First-principles data

Compound  Space group  System  expt.  Method  Remark  Static dielectric constant
N2W  P-6m2, no. 187  -  -  DFT-PBEsol  -  13.7
brownmillerite In2O5Sr2  -  biaxial ε∥ = -1.2%, (100) plane  -  DFT-r2SCAN  -  12.9
calcium titanate-type Al2MgO4  -  +2.25% [100] uniaxial strain, lateral dimensions fixed  unstrained Al2MgO4 (Fd-3m): static permittivity 8.5 (ceramic, microwave frequency)  DFT-r2SCAN  -  16.5
BrI2K  P6_3/mmc, no. 194  -  -  DFT-PBEsol  -  7.3
Zn2Sb2O7  C2/m  -  -  DFT-r2SCAN  -  10.2
AgF8LuSr2  I4/mmm, no. 139  -  -  DFT-r2SCAN  -  7.7
CsAcSe2  P63/mmc  -0.8% biaxial strain in the (11-20) plane  -  DFT-PBEsol  -  11.6
Ge3P4  P31c, no. 159  -  -  DFT-r2SCAN  doubtful  16.5
LiNaRaSe4Sn  I-4, no. 82  ε_[001] = +3.6%, uniaxial  -  DFT-r2SCAN  -  9.6
KNa2LaI6  R3  +1.5% biaxial strain in the (0001) plane  -  r2SCAN+D3(BJ)  -  6.4
In3ScO6  R-3  on the lattice of Y3ScO6  -  DFT-r2SCAN  -  18.2
GeMgN2  R-3m, no. 166  -  -  DFT-PBEsol  -  22.0
InGa2Al2As5  Imm2  -  -  DFT-PBEsol  doubtful  14.6
AgBiBr2Cl4Fr2  I4/mmm, no. 139  -  -  DFT-r2SCAN  -  11.3
BeS2Se2Zn3  Cmm2, no. 35  biaxial ε∥ = -0.5%, (001) plane  -  DFT-r2SCAN  -  8.7
ordered MgS0.8Te0.2  I-4m2, no. 119  biaxial ε∥ = +1%, (001) plane  -  DFT-PBEsol  -  7.2